| crystal | symmetry | case | theory | mean r2SCAN linear-response U [eV] | mean extended Hubbard parameter V for metal–ligand pairs (r2SCAN, linear response) [eV] |
|---|---|---|---|---|---|
| Cl6MnTl2V | Fm-3m | element: V | r2SCAN+U+V | 5.64 | 0.61 |